DFT results

Compound, Symmetry, Functional, Result, measured
Cs2Sr2PBi, P4mm, SevenNet-l3i5 (machine-learned potential), Voigt–Reuss–Hill shear modulus 3.29 GPa; Hill-averaged Young's modulus 9.27 GPa; C11 28.70 GPa; C12 6.21 GPa; C13 15.05 GPa; C33 28.77 GPa, -
ScZrRu2, P4/mmm, MACE-MPA-0 (machine-learned potential), Voigt–Reuss–Hill shear modulus 76.83 GPa; Hill-averaged Young's modulus 198.4 GPa; C11 341.3 GPa; C12 68.70 GPa; C13 68.56 GPa; C33 330.3 GPa, -
CdPbSb2, I-42d, PET-OMAD-S (machine-learned potential), Voigt–Reuss–Hill shear modulus 12.16 GPa; Hill-averaged Young's modulus 33.04 GPa; C11 46.98 GPa; C12 34.17 GPa; C13 34.46 GPa; C33 50.14 GPa, -
AgLaZnIn2, I4mm, SevenNet-0 (machine-learned potential), Voigt–Reuss–Hill shear modulus 13.74 GPa; Hill-averaged Young's modulus 38.20 GPa; C11 69.50 GPa; C12 43.11 GPa; C13 55.20 GPa; C33 94.52 GPa, -
Mg3Sc6Hf2Ti, Cmmm, PET-MAD-S 1.6 (machine-learned potential), "Voigt–Reuss–Hill shear modulus 26.75 GPa; Hill-averaged Young's modulus 69.00 GPa; largest normal-mode wavenumber at the simulation cell's Brillouin-zone center 224.1 cm-1; E_mix (ref. MgSc2Hf and MgSc2Ti, both P4/mmm) 5.604 meV atom⁻¹; Poisson's ratio from the Hill-averaged bulk and shear moduli 0.290; longitudinal sound velocity v_l (polycrystalline) 4.500 km s⁻¹", -
CsRb3TeSe, I212121, SevenNet-0 (machine-learned potential), "Voigt–Reuss–Hill shear modulus 4.66 GPa; Hill-averaged Young's modulus 12.35 GPa; largest normal-mode wavenumber at the simulation cell's Brillouin-zone center 78.43 cm-1; E_mix (ref. CsRb3Te2 and CsRb3Se2, both P-4m2) 7.203 meV atom⁻¹; Poisson's ratio from the Hill-averaged bulk and shear moduli 0.325; longitudinal sound velocity v_l (polycrystalline) 2.348 km s⁻¹", -
MgO, Cmc21, GGA-PBEsol, Voigt–Reuss–Hill shear modulus 41.36 GPa; Hill-averaged Young's modulus 110.7 GPa; C11 194.4 GPa; C12 104.9 GPa; C13 100.0 GPa; C33 106.4 GPa, "MgO (Fm-3m): shear modulus = 128 GPa (recommended reference value G0, fully dense); MgO (NaCl type, Fm-3m): Young's modulus = 310 GPa (polycrystal)"
Mg2La2CuAgP4, Cm, PET-OMAD-S (machine-learned potential), "Voigt–Reuss–Hill shear modulus 36.64 GPa; Hill-averaged Young's modulus 94.64 GPa; largest normal-mode wavenumber at the simulation cell's Brillouin-zone center 345.9 cm-1; E_mix (ref. MgLaCuP2 and MgLaAgP2, both P3m1) -0.802 meV atom⁻¹; Poisson's ratio from the Hill-averaged bulk and shear moduli 0.291; longitudinal sound velocity v_l (polycrystalline) 4.986 km s⁻¹", -
Pb5SSe3Te, R3m, GGA-PBEsol, Voigt–Reuss–Hill shear modulus 29.81 GPa; Hill-averaged Young's modulus 75.27 GPa; C11 91.04 GPa; C12 26.91 GPa; C13 41.18 GPa, -
Pb3SnTe4, R-3m, GGA-PBEsol, Voigt–Reuss–Hill shear modulus 28.28 GPa; Hill-averaged Young's modulus 70.24 GPa; C11 81.62 GPa; C12 19.19 GPa; C13 35.02 GPa, -
SrYAg2, P4/mmm, PET-OMAD-S (machine-learned potential), Voigt–Reuss–Hill shear modulus 21.47 GPa; Hill-averaged Young's modulus 55.52 GPa; C11 68.87 GPa; C12 34.82 GPa; C13 29.65 GPa; C33 76.21 GPa, -
MgZn5S3Se3, P3m1, PET-OMat-S (machine-learned potential), Voigt–Reuss–Hill shear modulus 27.64 GPa; Hill-averaged Young's modulus 71.80 GPa; C11 103.9 GPa; C12 40.71 GPa; C13 33.81 GPa; C33 110.7 GPa, -
KBC, P-6m2, r²SCAN, Voigt–Reuss–Hill shear modulus 103.0 GPa; Hill-averaged Young's modulus 243.6 GPa; C11 398.5 GPa; C12 68.18 GPa; C13 -2.12 GPa, -
KSrHgP, F-43m, PET-MAD-S 1.6 (machine-learned potential), Voigt–Reuss–Hill shear modulus 18.26 GPa; Hill-averaged Young's modulus 46.33 GPa; C11 60.30 GPa; C12 19.94 GPa; C44 17.08 GPa; Poisson's ratio from the Hill-averaged bulk and shear moduli 0.269, -
CuIn2SbSe2, I-4m2, GGA-PBEsol, Voigt–Reuss–Hill shear modulus 19.69 GPa; Hill-averaged Young's modulus 52.64 GPa; C11 89.15 GPa; C12 30.63 GPa; C13 45.34 GPa; C33 64.74 GPa, -
K2Mg3GeP4, C222, GGA-PBEsol, Voigt–Reuss–Hill shear modulus 13.48 GPa; Hill-averaged Young's modulus 34.53 GPa; Poisson's ratio from the Hill-averaged bulk and shear moduli 0.281; longitudinal sound velocity v_l (polycrystalline) 4.294 km s⁻¹; S-wave velocity of the polycrystalline material 2.372 km s⁻¹, -
LiRhNiIn, F-43m, MACE-MPA-0 (machine-learned potential), Voigt–Reuss–Hill shear modulus 27.94 GPa; Hill-averaged Young's modulus 77.12 GPa; C11 119.0 GPa; C12 101.7 GPa; C44 57.83 GPa; Poisson's ratio from the Hill-averaged bulk and shear moduli 0.380, -
Mo6CuAl, Pm-3, GGA-PBEsol, Voigt–Reuss–Hill shear modulus 118.6 GPa; Hill-averaged Young's modulus 306.9 GPa; C11 466.1 GPa; C12 139.3 GPa; C44 95.51 GPa; Poisson's ratio from the Hill-averaged bulk and shear moduli 0.294, -
Rb2TiF4Cl2, C2/m, SevenNet-0 (machine-learned potential), Voigt–Reuss–Hill shear modulus 6.37 GPa; Hill-averaged Young's modulus 16.79 GPa; Poisson's ratio from the Hill-averaged bulk and shear moduli 0.318; longitudinal sound velocity v_l (polycrystalline) 2.814 km s⁻¹; S-wave velocity of the polycrystalline material 1.453 km s⁻¹; Debye characteristic temperature from elastic data 171.9 K, -
MgCdSSe, Pmm2, GGA-PBEsol, Voigt–Reuss–Hill shear modulus 16.18 GPa; Hill-averaged Young's modulus 44.16 GPa; Poisson's ratio from the Hill-averaged bulk and shear moduli 0.365; longitudinal sound velocity v_l (polycrystalline) 4.327 km s⁻¹; S-wave velocity of the polycrystalline material 1.996 km s⁻¹, -
Hf2Pd3Ag, P4mm, PET-OMat-S (machine-learned potential), Voigt–Reuss–Hill shear modulus 47.74 GPa; Hill-averaged Young's modulus 128.8 GPa; C11 176.2 GPa; C12 148.2 GPa; C13 101.5 GPa; C33 228.1 GPa, -
CsLiTe, P4/nmm, PET-OMAD-S (machine-learned potential), Voigt–Reuss–Hill shear modulus 7.90 GPa; Hill-averaged Young's modulus 20.36 GPa; C11 32.07 GPa; C12 7.31 GPa; C13 10.31 GPa; C33 24.59 GPa, -
MgGa2PbN4, I-42m, PET-OMAD-S+D3(BJ) (machine-learned potential), Voigt–Reuss–Hill shear modulus 65.82 GPa; Hill-averaged Young's modulus 172.0 GPa; C11 193.0 GPa; C12 123.9 GPa; C13 121.4 GPa; C33 215.6 GPa, -
Ti6Al2As, P-62m, PET-OMAD-S (machine-learned potential), Voigt–Reuss–Hill shear modulus 58.33 GPa; Hill-averaged Young's modulus 149.6 GPa; C11 198.5 GPa; C12 77.57 GPa; C13 87.82 GPa; C33 140.5 GPa, -
WTaPd4, P4/mmm, PET-OMAD-S (machine-learned potential), Voigt–Reuss–Hill shear modulus 86.81 GPa; Hill-averaged Young's modulus 230.0 GPa; C11 351.9 GPa; C12 124.9 GPa; C13 174.7 GPa; C33 317.1 GPa, -
Ga2AlInN2As2, Pm, PET-OMAD-S (machine-learned potential), "Voigt–Reuss–Hill shear modulus 49.46 GPa; Hill-averaged Young's modulus 127.2 GPa; largest normal-mode wavenumber at the simulation cell's Brillouin-zone center 629.1 cm-1; E_mix (ref. GaAlNAs and GaInNAs, both Pmn21) 9.314 meV atom⁻¹; Poisson's ratio from the Hill-averaged bulk and shear moduli 0.285; Vickers hardness (empirical model) 7.469 GPa", -
MgY3O, Pm-3m, MACE-MPA-0 (machine-learned potential), Voigt–Reuss–Hill shear modulus 41.85 GPa; Hill-averaged Young's modulus 105.4 GPa; C11 112.3 GPa; C12 52.99 GPa; C44 52.69 GPa; largest normal-mode wavenumber at the simulation cell's Brillouin-zone center 327.6 cm-1, -
Mg2Ge4Te2SSe3, Cm, PET-OMAD-S (machine-learned potential), Voigt–Reuss–Hill shear modulus 17.82 GPa; Hill-averaged Young's modulus 46.11 GPa; largest normal-mode wavenumber at the simulation cell's Brillouin-zone center 259.3 cm-1; Poisson's ratio from the Hill-averaged bulk and shear moduli 0.294; longitudinal sound velocity v_l (polycrystalline) 3.402 km s⁻¹; S-wave velocity of the polycrystalline material 1.838 km s⁻¹, -
Ca2Zn2S3Se, Pm, PET-OMat-S (machine-learned potential), Voigt–Reuss–Hill shear modulus 14.74 GPa; Hill-averaged Young's modulus 40.01 GPa; Poisson's ratio from the Hill-averaged bulk and shear moduli 0.357; longitudinal sound velocity v_l (polycrystalline) 4.562 km s⁻¹; S-wave velocity of the polycrystalline material 2.151 km s⁻¹; Debye characteristic temperature from elastic data 246.0 K, -
MgSiO3, R32, rigid-ion Morse (force field), Voigt–Reuss–Hill shear modulus 75.21 GPa; Hill-averaged Young's modulus 202.0 GPa; C11 339.9 GPa; C12 177.6 GPa; C13 110.5 GPa; C33 457.0 GPa, MgSiO3 (Ca-poor pyroxene): shear modulus = 76 GPa; MgSiO3 (phase not stated): Young's modulus = 90 GPa (ceramic)
Na2MgH4, I4/mmm, GGA-PBEsol, Voigt–Reuss–Hill shear modulus 23.96 GPa; Hill-averaged Young's modulus 57.42 GPa; C11 62.13 GPa; C12 13.05 GPa; C13 18.82 GPa, -
Sr3Ga2O6, I4/mmm, PET-MAD-S 1.6+D3(BJ) (machine-learned potential), Voigt–Reuss–Hill shear modulus 62.11 GPa; Hill-averaged Young's modulus 159.8 GPa; C11 186.7 GPa; C12 136.7 GPa; C13 64.60 GPa; C33 222.2 GPa, -